Simulation summary

- bare 2×2 adatom–rest-atom reconstructed (111) face of Si, reacted acetylacetone (enol) (split into C5H7O2 (on Si) and H (on Si)), surface coverage 0.65 nm⁻²: r2SCAN on r2SCAN+rVV10 geometries (remark: the real surface's full reconstruction is left out; other products may be lower) vacuum level (VL) shift due to the adsorbate, referenced to the adsorbate-free surface -1.22 eV
- α-cristobalite SiO₂(101) surface with 4.9 single silanol groups per nm², adsorbed product of the step O-Cu(hfac)* + HCOOH → O-Cu(O2CH)* + Hhfac (earlier: Cu(hfac)2 binds at O-H and loses hfac as Hhfac), surface coverage 0.61 nm⁻²: r2SCAN on r2SCAN+rVV10 geometries (remark: the product may have lower forms) vacuum level (VL) shift due to the adsorbate, referenced to the adsorbate-free surface -0.24 eV